| Formula | Space group | Method | Result |
|---|---|---|---|
| triclinic C11H9N5OS | P-1 | r2SCAN+rVV10 | average QTAIM charge of C 0.27 e; average QTAIM charge of H 0.14 e; average QTAIM charge of O -1.11 e; average QTAIM charge of N -0.66 e; average QTAIM charge of S 0.12 e |
| monoclinic Na2YSbSe4 | P2/m | r2SCAN+rVV10 | average QTAIM charge of Na 0.86 e; average QTAIM charge of Y 1.96 e; average QTAIM charge of Sb 1.10 e; average QTAIM charge of Se -1.19 e |
| MgTa2Ir3Sb3 | Cc | r²SCAN | average QTAIM charge of Mg 1.64 e; average QTAIM charge of Ta 1.54 e; average QTAIM charge of Ir -1.68 e; average QTAIM charge of Sb 0.11 e |
| hexagonal YV6Sn2Ge4 | P6/mmm | r²SCAN | average QTAIM charge of Y 1.57 e; average QTAIM charge of V 0.62 e; average QTAIM charge of Sn -0.68 e; average QTAIM charge of Ge -0.98 e |
| NbTeS4 | P-1 | r2SCAN+rVV10 | average QTAIM charge of Nb 1.71 e; average QTAIM charge of Te 0.58 e; average QTAIM charge of S -0.57 e |
| orthorhombic K3Li2F6 | Fmmm | r²SCAN | average QTAIM charge of K 0.88 e; average QTAIM charge of Li 0.91 e; average QTAIM charge of F -0.75 e |
| monoclinic Tl2RhF8 | C2/m | r²SCAN | average QTAIM charge of Tl 1.72 e; average QTAIM charge of Rh 1.74 e; average QTAIM charge of F -0.65 e |
| tetragonal Sc2IrPd | P4/mmm | r²SCAN | average QTAIM charge of Sc 1.62 e; average QTAIM charge of Ir -1.90 e; average QTAIM charge of Pd -1.34 e |
| triclinic LiVH4P4O14 | P-1 | r2SCAN+U+rVV10 | average QTAIM charge of Li 0.94 e; average QTAIM charge of V 2.07 e; average QTAIM charge of H 0.67 e; average QTAIM charge of P 3.89 e; average QTAIM charge of O -1.52 e |
| Sc4NiPt5 | C2/m | r²SCAN | average QTAIM charge of Sc 1.69 e; average QTAIM charge of Ni 0.00 e; average QTAIM charge of Pt -1.35 e |
| hexagonal SrCo6As4 | P-6m2 | r²SCAN | average QTAIM charge of Sr 1.28 e; average QTAIM charge of Co 0.17 e; average QTAIM charge of As -0.57 e |
| Ag2Au5Al2 | C2/m | r²SCAN | average QTAIM charge of Ag 0.13 e; average QTAIM charge of Au -0.80 e; average QTAIM charge of Al 1.86 e |